Simulation summary

At the r²SCAN+U level, CrSmTeO6 (No. 163) shows a crystallographic density Dx of 6.17 g/cm^3 and a decomposition energy (negative if stable) of -15 meV atom⁻¹.
At the r²SCAN level, Ni5Ba6O15 (No. 155) shows a crystallographic density Dx of 6.22 g/cm^3, a decomposition energy (negative if stable) of 11 meV atom⁻¹ and a crystal binding energy relative to isolated atoms of 5.03 eV atom⁻¹.